DFT results

| Formula | Symmetry | Theory | Result |
|---|---|---|---|
| SrCu2P2 (strontium copper phosphide) | I4/mmm, #139 | DFT (r2SCAN) | states at the Fermi level per eV per atom of its element (Sr 4d) 0.21; states at the Fermi level per eV per atom of its element (Cu 3d) 0.070; states at the Fermi level per eV per atom of its element (P 3p) 0.22 |
| Ba4Sb6O19 | I23 | DFT (r2SCAN) | electrons per atom (filled shells, Ba 5p) 5.9; band centre from the valence band top (filled shells, Ba 5p) -10.51 eV; electrons per atom (filled shells, Sb 5s) 0.7; band centre from the valence band top (filled shells, Sb 5s) -8.88 eV; electrons per atom (filled shells, Sb 5p) 1.1; band centre from the valence band top (filled shells, Sb 5p) -5.40 eV |
| Ti2AsTe6 | C2/m, #12 | r2SCAN+rVV10 | mean interband ε2 from 800 to 2500 nm 25 |
| NaAgMn2Cl6 | R3 | r2SCAN+U | hole mass (in the ab plane) 5.7 m_e; hole mass (along c) 6.3 m_e |